Calculated properties

cubic CoMn$_2$S$_4$ [Fd$\bar{3}$m, cubic] was studied in r2SCAN meta-GGA, where its absorptive part of the interband relative permittivity at 3 eV equals 9.3 and its absorptive part of the interband relative permittivity at 5 eV equals 6.0.

tetragonal Ni$_2$SnY$_2$ [P4/mbm, tetragonal] was studied in r2SCAN meta-GGA, where its absorptive part of the interband relative permittivity at 3 eV equals 13 and its absorptive part of the interband relative permittivity at 5 eV equals 6.6.

Within r²SCAN+rVV10, hexagonal Ba$_2$Ni [P6$_3$mc, hexagonal] is found to have an absorptive part of the interband relative permittivity at 3 eV of 7.0 and an absorptive part of the interband relative permittivity at 5 eV of 2.0.

Ag9Zn2Al [P4/mmm] was studied in r2SCAN meta-GGA, where its absorptive part of the interband relative permittivity at 3 eV equals 4.1 and its absorptive part of the interband relative permittivity at 5 eV equals 3.8.

tetragonal CaMg$_3$Y$_2$ [P4/mmm, tetragonal] was studied in r2SCAN meta-GGA, where its absorptive part of the interband relative permittivity at 3 eV equals 8.6 and its absorptive part of the interband relative permittivity at 5 eV equals 4.8.

tetragonal InPd$_9$Zr$_2$ [I4mm, tetragonal] was studied in r2SCAN meta-GGA, where its absorptive part of the interband relative permittivity at 3 eV equals 18 and its absorptive part of the interband relative permittivity at 5 eV equals 7.6.

Within r2SCAN meta-GGA, tetragonal CoCrGa$_2$Rh$_4$ [P4/mmm, tetragonal] is found to have an absorptive part of the interband relative permittivity at 0.5 eV of 26, an absorptive part of the interband relative permittivity at 0.75 eV of 33, an absorptive part of the interband relative permittivity at 1 eV of 41, an absorptive part of the interband relative permittivity at 1.25 eV of 41, an absorptive part of the interband relative permittivity at 1.5 eV of 36 and an absorptive part of the interband relative permittivity at 2 eV of 26.

CaPdAgZn [R3m] was studied in r2SCAN meta-GGA, where its absorptive part of the interband relative permittivity at 0.5 eV equals 119, its absorptive part of the interband relative permittivity at 0.75 eV equals 26, its absorptive part of the interband relative permittivity at 1 eV equals 10, its absorptive part of the interband relative permittivity at 1.25 eV equals 5.4, its absorptive part of the interband relative permittivity at 1.5 eV equals 3.5 and its absorptive part of the interband relative permittivity at 2 eV equals 3.6.

Within r2SCAN meta-GGA, orthorhombic AlCa$_2$Ge [Amm2, orthorhombic] is found to have an absorptive part of the interband relative permittivity at 0.5 eV of 2.4, an absorptive part of the interband relative permittivity at 0.75 eV of 3.6, an absorptive part of the interband relative permittivity at 1 eV of 9.7, an absorptive part of the interband relative permittivity at 1.25 eV of 9.9, an absorptive part of the interband relative permittivity at 1.5 eV of 16 and an absorptive part of the interband relative permittivity at 2 eV of 16.

Within r2SCAN meta-GGA, cubic GaLa$_4$Pd$_{12}$ [Im$\bar{3}$m, cubic] is found to have an absorptive part of the interband relative permittivity at 0.5 eV of 34, an absorptive part of the interband relative permittivity at 0.75 eV of 24, an absorptive part of the interband relative permittivity at 1 eV of 26, an absorptive part of the interband relative permittivity at 1.25 eV of 23, an absorptive part of the interband relative permittivity at 1.5 eV of 17 and an absorptive part of the interband relative permittivity at 2 eV of 16.

Within r2SCAN meta-GGA, monoclinic Co$_2$NTi$_6$ [P2$_1$/c, monoclinic] is found to have an absorptive part of the interband relative permittivity at 3 eV of 19 and an absorptive part of the interband relative permittivity at 5 eV of 8.3.

tetragonal Ga$_6$MgY [P4/mmm, tetragonal] was studied in r2SCAN meta-GGA, where its absorptive part of the interband relative permittivity at 3 eV equals 11 and its absorptive part of the interband relative permittivity at 5 eV equals 5.0.

hexagonal CeNi$_5$ [P6/mmm, hexagonal] was studied in r2SCAN meta-GGA, where its absorptive part of the interband relative permittivity at 0.5 eV equals 75, its absorptive part of the interband relative permittivity at 0.75 eV equals 65, its absorptive part of the interband relative permittivity at 1 eV equals 70, its absorptive part of the interband relative permittivity at 1.25 eV equals 51, its absorptive part of the interband relative permittivity at 1.5 eV equals 37 and its absorptive part of the interband relative permittivity at 2 eV equals 26.

Within r2SCAN meta-GGA, cubic La$_7$Sn [Fm$\bar{3}$m, cubic] is found to have an absorptive part of the interband relative permittivity at 0.5 eV of 154, an absorptive part of the interband relative permittivity at 0.75 eV of 97, an absorptive part of the interband relative permittivity at 1 eV of 64, an absorptive part of the interband relative permittivity at 1.25 eV of 33, an absorptive part of the interband relative permittivity at 1.5 eV of 26 and an absorptive part of the interband relative permittivity at 2 eV of 20.

Within r2SCAN meta-GGA, tetragonal Ga$_2$Sc$_3$ [I4/mcm, tetragonal] is found to have an absorptive part of the interband relative permittivity at 0.5 eV of 48, an absorptive part of the interband relative permittivity at 0.75 eV of 38, an absorptive part of the interband relative permittivity at 1 eV of 38, an absorptive part of the interband relative permittivity at 1.25 eV of 30, an absorptive part of the interband relative permittivity at 1.5 eV of 28 and an absorptive part of the interband relative permittivity at 2 eV of 19.

tetragonal RhWZn [P4/nmm, tetragonal] was studied in r2SCAN meta-GGA, where its absorptive part of the interband relative permittivity at 0.5 eV equals 23, its absorptive part of the interband relative permittivity at 0.75 eV equals 28, its absorptive part of the interband relative permittivity at 1 eV equals 30, its absorptive part of the interband relative permittivity at 1.25 eV equals 38, its absorptive part of the interband relative permittivity at 1.5 eV equals 41 and its absorptive part of the interband relative permittivity at 2 eV equals 38.

Within r2SCAN meta-GGA, orthorhombic B$_4$Ta$_3$Zr [Pmm2, orthorhombic] is found to have an absorptive part of the interband relative permittivity at 0.5 eV of 33, an absorptive part of the interband relative permittivity at 0.75 eV of 28, an absorptive part of the interband relative permittivity at 1 eV of 29, an absorptive part of the interband relative permittivity at 1.25 eV of 30, an absorptive part of the interband relative permittivity at 1.5 eV of 28 and an absorptive part of the interband relative permittivity at 2 eV of 19.

Within r2SCAN meta-GGA, orthorhombic AlU [Pmma, orthorhombic] is found to have an absorptive part of the interband relative permittivity at 3 eV of 21 and an absorptive part of the interband relative permittivity at 5 eV of 11.

monoclinic Al$_3$Cu$_2$La$_2$ [C2/m, monoclinic] was studied in r2SCAN meta-GGA, where its absorptive part of the interband relative permittivity at 3 eV equals 12 and its absorptive part of the interband relative permittivity at 5 eV equals 7.8.

Within r2SCAN meta-GGA, rhombohedral Ag$_2$BaGa$_2$Mg$_2$ [R$\bar{3}$m, rhombohedral] is found to have an absorptive part of the interband relative permittivity at 3 eV of 13 and an absorptive part of the interband relative permittivity at 5 eV of 3.6.

hexagonal Co$_7$W [P$\bar{6}$m2, hexagonal] was studied in r2SCAN meta-GGA, where its absorptive part of the interband relative permittivity at 0.5 eV equals 68, its absorptive part of the interband relative permittivity at 0.75 eV equals 58, its absorptive part of the interband relative permittivity at 1 eV equals 41, its absorptive part of the interband relative permittivity at 1.25 eV equals 45, its absorptive part of the interband relative permittivity at 1.5 eV equals 47 and its absorptive part of the interband relative permittivity at 2 eV equals 45.

tetragonal CeCoGe$_3$ [I4mm, tetragonal] was studied in r2SCAN meta-GGA, where its absorptive part of the interband relative permittivity at 0.5 eV equals 54, its absorptive part of the interband relative permittivity at 0.75 eV equals 39, its absorptive part of the interband relative permittivity at 1 eV equals 31, its absorptive part of the interband relative permittivity at 1.25 eV equals 31, its absorptive part of the interband relative permittivity at 1.5 eV equals 33 and its absorptive part of the interband relative permittivity at 2 eV equals 27.

hexagonal Co$_5$Ir [P$\bar{6}$2m, hexagonal] was studied in r2SCAN meta-GGA, where its absorptive part of the interband relative permittivity at 3 eV equals 20 and its absorptive part of the interband relative permittivity at 5 eV equals 6.2.

Within r2SCAN meta-GGA, tetragonal Ga$_6$RhSr [P4/mmm, tetragonal] is found to have an absorptive part of the interband relative permittivity at 3 eV of 13 and an absorptive part of the interband relative permittivity at 5 eV of 7.1.

tetragonal InMg$_2$SiSr [I4mm, tetragonal] was studied in r2SCAN meta-GGA, where its absorptive part of the interband relative permittivity at 0.5 eV equals 7.1, its absorptive part of the interband relative permittivity at 0.75 eV equals 4.2, its absorptive part of the interband relative permittivity at 1 eV equals 6.1, its absorptive part of the interband relative permittivity at 1.25 eV equals 15, its absorptive part of the interband relative permittivity at 1.5 eV equals 18 and its absorptive part of the interband relative permittivity at 2 eV equals 23.

Within r2SCAN meta-GGA, orthorhombic N$_2$RuZr$_4$ [Cmcm, orthorhombic] is found to have an absorptive part of the interband relative permittivity at 0.5 eV of 48, an absorptive part of the interband relative permittivity at 0.75 eV of 41, an absorptive part of the interband relative permittivity at 1 eV of 34, an absorptive part of the interband relative permittivity at 1.25 eV of 29, an absorptive part of the interband relative permittivity at 1.5 eV of 28 and an absorptive part of the interband relative permittivity at 2 eV of 17.

tetragonal GePd$_3$Sb$_4$Sr$_2$ [P$\bar{4}$m2, tetragonal] was studied in r2SCAN meta-GGA, where its absorptive part of the interband relative permittivity at 0.5 eV equals 108, its absorptive part of the interband relative permittivity at 0.75 eV equals 43, its absorptive part of the interband relative permittivity at 1 eV equals 18, its absorptive part of the interband relative permittivity at 1.25 eV equals 13, its absorptive part of the interband relative permittivity at 1.5 eV equals 11 and its absorptive part of the interband relative permittivity at 2 eV equals 13.

Within r2SCAN meta-GGA, tetragonal Co$_2$EuSi$_2$ [I4/mmm, tetragonal] is found to have an absorptive part of the interband relative permittivity at 0.5 eV of 41, an absorptive part of the interband relative permittivity at 0.75 eV of 40, an absorptive part of the interband relative permittivity at 1 eV of 30, an absorptive part of the interband relative permittivity at 1.25 eV of 24, an absorptive part of the interband relative permittivity at 1.5 eV of 17 and an absorptive part of the interband relative permittivity at 2 eV of 13.

Within r2SCAN meta-GGA, tetragonal Fe$_4$ZnZr$_5$ [P4/mmm, tetragonal] is found to have an absorptive part of the interband relative permittivity at 3 eV of 19 and an absorptive part of the interband relative permittivity at 5 eV of 11.

Ca2Ag5Zn12 [R-3m] was studied in r2SCAN meta-GGA, where its absorptive part of the interband relative permittivity at 3 eV equals 7.4 and its absorptive part of the interband relative permittivity at 5 eV equals 4.3.

tetragonal AgAu$_2$Bi$_2$ [P4/mbm, tetragonal] was studied in r2SCAN meta-GGA, where its absorptive part of the interband relative permittivity at 0.5 eV equals 64, its absorptive part of the interband relative permittivity at 0.75 eV equals 55, its absorptive part of the interband relative permittivity at 1 eV equals 47, its absorptive part of the interband relative permittivity at 1.25 eV equals 37, its absorptive part of the interband relative permittivity at 1.5 eV equals 34 and its absorptive part of the interband relative permittivity at 2 eV equals 26.

Within r2SCAN meta-GGA, La5Ag4Zn [P4/mmm] is found to have an absorptive part of the interband relative permittivity at 3 eV of 7.2 and an absorptive part of the interband relative permittivity at 5 eV of 5.3.